Computed values

adsorbate-free Pt(111), Xe atom (bonded to Pt of the surface) of reacted XeF2 (split into Xe (on Pt) and 2 × F (on Pt)), coverage 0.94 per nm²
functional: RPBE ΔSCF on r²SCAN+rVV10 geometries
remark: not checked against measurements; other products may be lower
E_B(Xe 3d5/2) + Φ(adsorbate-free surface) − E_B(Xe 3d5/2 of Xe bonded to 2 F in gas-phase XeF2): -5.12 eV